First-principles data

delafossite CuYO2 in R-3m, no. 166, +2% biaxial strain in the (11-20) plane
functional: r2SCAN meta-GGA
strain along the (11-20) plane normal: -1.572 %

wurtzite BeS, -1.5% biaxial strain in the (11-20) plane
functional: r2SCAN meta-GGA
strain along the (11-20) plane normal: 0.779 %

GaTaHfC in P-3m1, no. 164, -1% biaxial strain in the (11-20) plane
functional: r2SCAN meta-GGA
strain along the (11-20) plane normal: 0.634 %